DFT results

MoFe4 (Fmmm); LDA; magnetic moment per atom 1.69 μB per atom
rhombohedral LaNaSeTe (R-3m, No. 166); r²SCAN (remark: without LO-TO splitting); highest Γ-point phonon frequency 185 cm^-1
rhombohedral Br6SrTh (R-3, No. 148); HSE06; volume 39.5 Å3/atom
Mn2OsSi (F-43m); r²SCAN (remark: not the ground state; doubtful: the run may have ended in a false, metastable or unconverged electronic or spin state); ρ 10.20 g cm⁻³; mean NN distance 2.589 angstrom; a 5.979 angstrom; average Os-site bond length (8 nearest neighbors) 2.589 angstrom
tetragonal CaSrTe6 (P-4, No. 81); GGA-PBEsol (remark: doubtful); average high-frequency dielectric constant 21.25; n_avg (long-wavelength limit, mean over directions) 4.610
GaGe2SbSe5 (P3m1), on the lattice of ScGe2SbSe5; HSE06; density of states within about 0.2 eV of the Fermi energy 0.161 states/eV per atom
orthorhombic CdMg2S2Se (Cmc21, No. 36); B3PW91; computed energy gap 3.71 eV
cubic Hf3In (Pm-3n, No. 223), at p = 6 GPa; HSEsol+SOC; volume 20.3 Å3/atom
FeCd2Ag (P4/mmm), +2% biaxial strain in the (001) plane; HSE06; computed energy gap 0.00 eV
rhombohedral Cd3Hg2Se5 (R3m, No. 160), same cell size and shape as Cd3Hg2S5; r²SCAN (remark: without LO-TO splitting); highest Γ-point phonon frequency 228 cm^-1
TlAlPAs (Cm); PET-OMat-S (machine-learned potential); lowest optical-branch frequency at the BZ center (negative for an imaginary mode) 31.58 cm^-1
trigonal Al2Ga2PSb3 (P3m1, No. 156); GGA-PBEsol; ΔE_f -0.17 eV atom⁻¹